DFT results

optB88-vdW//rev-vdW-DF2 gives the reaction TaI5* + SiH3* → TaI4* + SiH3I* on Si-terminated TaSi2(10-12) (remark: this method puts whole depositions too far uphill) a reaction energy E_rxn, non-interacting separate adsorbates of 0.10 eV.

rev-vdW-DF2//r2SCAN+rVV10 gives the reaction Ru(dmbd)(CO)3 → C9H9O3Ru* + H* (by C-H scission; Ru(dmbd)(CO)3 = tricarbonyl(2,3-dimethylbutadiene)ruthenium) at a full inhibitor layer of acetylacetone (enol) (bound by Hacac → C5H7O2* + ½ H2; 2.5 per nm²) on clean Ru(0001) surface (in-plane cell area 1.57 nm²) (remark: not checked against measurements; a product has no bond to the surface, and might desorb) an adsorbed-product state energy with respect to the isolated reactants of 0.55 eV.

rev-vdW-DF2 gives the fragmentation of surface-bound Mo(NH)(PF3) into surface-bound Mo(NH) and PF3 on the (001) face of beta-Mo2N terminated by molybdenum and nitrogen (remark: this method puts whole depositions too far uphill; the program warned about an electronic state) a reaction energy E_rxn, non-interacting separate adsorbates of 0.49 eV.

r2SCAN+rVV10 gives the etch step Cl(g) → Cl (on the site's own Si), with none of the surface's bonds parted (the first reaction of Cl• near the Si-Si back bond of (*Si)3SiCl) on Si(111), with one H on each top Si atom (1.15 nm² cell) (remark: not checked against measurements; its electronic state is in doubt; without the halogen atom's spin-orbit coupling) a reaction energy referenced to the separated reactants of -1.22 eV.

r2SCAN+rVV10//rev-vdW-DF2 gives CH2NC(CH3)NC* + O* -> CHNC(CH3)NC* + OH* on Ir (111) (remark: not checked against measurements) a reaction energy E_rxn, non-interacting separate adsorbates of 0.10 eV.

rev-vdW-DF2 predicts that the reaction C6H6* → CHCHCHCHCHCH* on W(110) (remark: not checked against measurements) has a reaction energy E_rxn, non-interacting separate adsorbates of -0.45 eV.

optB88-vdW//rev-vdW-DF2 predicts that the reaction TaCpN* → TaN* + (Cp)* on N-terminated ε-TaN(10-11) (remark: this method puts whole depositions too far uphill) has a reaction energy E_rxn, non-interacting separate adsorbates of 0.69 eV.

rev-vdW-DF2 predicts that N2H4* + Cl* -> NH2NH* + HCl* on Mo (110) (remark: not checked against measurements) has a reaction energy E_rxn, non-interacting separate adsorbates of 1.23 eV.

rev-vdW-DF2 predicts that the dissociation of adsorbed cyclo[C(CH2CH3)(SiH2)CHCHCHCH] into adsorbed EtCp and SiH2 on the Ni/Si-terminated (111) surface of NiSi (remark: not checked against measurements) has a reaction energy E_rxn, non-interacting separate adsorbates of -0.72 eV.

rev-vdW-DF2 gives surface decomposition of SiCl2I2* to SiCl2I* + I* on the Si termination of TiSi2(111) in the C54 phase (remark: not checked against measurements) a reaction energy E_rxn, non-interacting separate adsorbates of -1.19 eV.

RPBE//rev-vdW-DF2 predicts that the reaction C2H6* → 2 CH3* on Si-terminated NiSi2(111) (remark: not checked against measurements) has a reaction energy E_rxn, non-interacting separate adsorbates of -0.77 eV.

RPBE//rev-vdW-DF2 gives IrCl(CO)(a) → Ir(CO)(a) + Cl(a) on IrAl(110)-Al/Ir (remark: this method puts whole depositions too far uphill) a reaction energy E_rxn, non-interacting separate adsorbates of 0.34 eV.